Simulation summary

We ran HSE06//r²SCAN+rVV10 on H-terminated Ge(110) (one H per top Ge atom) with 8.8 H per nm² replaced by Cl (1.36 nm² supercell) (remark: r2SCAN+rVV10 missed its lab check on level shifts) and found that its vacuum level offset between the modified and unmodified surfaces (modified minus unmodified), referenced to the bulk-like region of the slab is 1.93 eV.
We ran rev-vdW-DF2//r²SCAN+rVV10 on HBr-modified α-MoO<sub>3</sub>(010) (10.8 molecules/nm² adsorbed on the bare surface) (1.29 nm² supercell) (remark: a rebuilt layer, which a real surface needn't reach; the slab may be too thin) and found that its vacuum level offset between the modified and unmodified surfaces (modified minus unmodified), referenced to the bulk-like region of the slab is -1.11 eV.
We ran RPBE//r²SCAN+rVV10 on initially unpassivated silicon (111), 2×2 adatom model with rest atoms, after adsorbing 19.5 fluorine atoms per nm² (1.53 nm² supercell) (remark: a rebuilt layer, which a real surface needn't reach; r2SCAN+rVV10 missed its lab check on level shifts) and found that its vacuum level offset between the modified and unmodified surfaces (modified minus unmodified), referenced to the bulk-like region of the slab is 1.19 eV.
When S-substituted amorphous Al<sub>2</sub>O<sub>3</sub> (7.2 O/nm² replaced, initially bare surface) (1.11 nm² supercell) is calculated with r²SCAN+rVV10 (remark: a rebuilt layer, which a real surface needn't reach; one patch of a glass that a learned potential made), the vacuum level offset between the modified and unmodified surfaces (modified minus unmodified), referenced to the bulk-like region of the slab is 1.08 eV.
When initially bare diamond(100), with symmetric dimers (2×1), after adsorbing 11.9 HF per nm² (1.01 nm² cell) is calculated with RPBE//r²SCAN+rVV10 (remark: r2SCAN+rVV10 missed its lab check on level shifts; r2SCAN+rVV10's magnetism here may be an artefact), the vacuum level offset between the modified and unmodified surfaces (modified minus unmodified), referenced to the bulk-like region of the slab is 0.15 eV.
When hexagonal La<sub>2</sub>O<sub>3</sub>(0001), initially bare, with 0.8 O per nm² each replaced by 2 Br (1.20 nm² supercell) is calculated with r²SCAN+rVV10, the vacuum level offset between the modified and unmodified surfaces (modified minus unmodified), referenced to the bulk-like region of the slab is 0.82 eV.
We ran r²SCAN+rVV10 on the (10-10) surface of GaN, capped with one F per top-layer Ga and one H per top-layer N, after removal of 1.0 N per nm² with 3 F put in place of each (0.99 nm² supercell) (remark: a rebuilt layer, which a real surface needn't reach) and found that its vacuum level offset between the modified and unmodified surfaces (modified minus unmodified), referenced to the bulk-like region of the slab is 0.33 eV.
When initially bare rutile GeO2(110), after replacing 1.9 O per nm² by S (1.07 nm² supercell) is calculated with HSE06//r²SCAN+rVV10 (remark: sensitive to the slab's thickness), the vacuum level offset between the modified and unmodified surfaces (modified minus unmodified), referenced to the bulk-like region of the slab is -0.04 eV.
We ran HSE06//r²SCAN+rVV10 on initially bare 4H-SiC(11-20), after adsorbing 7.5 O per nm² (1.07 nm² cell) (remark: a rebuilt layer, which a real surface needn't reach; r2SCAN+rVV10 missed its lab check on level shifts) and found that its vacuum level offset between the modified and unmodified surfaces (modified minus unmodified), referenced to the bulk-like region of the slab is 0.59 eV.
We ran HSE06//r²SCAN+rVV10 on HF-covered tetragonal SrTiO<sub>3</sub>(001), SrO-terminated, at 0.8 HF per nm², starting from the bare surface (1.21 nm² supercell) and found that its vacuum level offset between the modified and unmodified surfaces (modified minus unmodified), referenced to the bulk-like region of the slab is 0.56 eV.
When hydroxylated monoclinic ZrO<sub>2</sub>(001), with 7.5 bridging OH per nm², after replacing 7.5 OH per nm² by F (1.07 nm² supercell) is calculated with RPBE//r²SCAN+rVV10, the vacuum level offset between the modified and unmodified surfaces (modified minus unmodified), referenced to the bulk-like region of the slab is 0.86 eV.
When HCl adsorbed at 1.0 nm⁻² on hydroxylated bixbyite Y<sub>2</sub>O<sub>3</sub>(111) bearing 3.1 bridge-bonded OH per nm² (1.94 nm² supercell) is calculated with HSE06//r²SCAN+rVV10 (remark: a rebuilt layer, which a real surface needn't reach), the vacuum level offset between the modified and unmodified surfaces (modified minus unmodified), referenced to the bulk-like region of the slab is 0.31 eV.
When clean Si<sub>0.5</sub>Ge<sub>0.5</sub>(100)-p(2×2) with asymmetric dimers after uptake of 1.6 O/nm² (1.23 nm² supercell) is calculated with r²SCAN+rVV10 (remark: a rebuilt layer, which a real surface needn't reach; one random arrangement of the alloy; this method missed its lab check on level shifts), the vacuum level offset between the modified and unmodified surfaces (modified minus unmodified), referenced to the bulk-like region of the slab is 0.17 eV.
When initially bare α-quartz SiO2(0001), closed by siloxane bridges, after adsorbing 3.5 HCl per nm² (1.44 nm² cell) is calculated with HSE06//r²SCAN+rVV10 (remark: a rebuilt layer, which a real surface needn't reach), the vacuum level offset between the modified and unmodified surfaces (modified minus unmodified), referenced to the bulk-like region of the slab is -0.61 eV.
When initially unpassivated GaAs(110) with chlorine adsorbed to an areal density of 17.7 atoms/nm² (1.35 nm² supercell) is calculated with rev-vdW-DF2//r²SCAN+rVV10 (remark: a rebuilt layer, which a real surface needn't reach; r2SCAN+rVV10 missed its lab check on level shifts), the vacuum level offset between the modified and unmodified surfaces (modified minus unmodified), referenced to the bulk-like region of the slab is 1.66 eV.
We ran r²SCAN+rVV10 on initially bare β-Si3N4(10-10), after adsorbing 13.6 H per nm² (1.32 nm² cell) (remark: a rebuilt layer, which a real surface needn't reach) and found that its vacuum level offset between the modified and unmodified surfaces (modified minus unmodified), referenced to the bulk-like region of the slab is -1.71 eV.